Calculated properties

compound & symmetry & method & result \\
\hline
HgGa6GeAs8 & F-43m & r2SCAN & shear modulus 37 GPa; Young modulus 93 GPa \\
CuZn9O10 & P1 & r2SCAN+U+rVV10 & shear modulus 38 GPa \\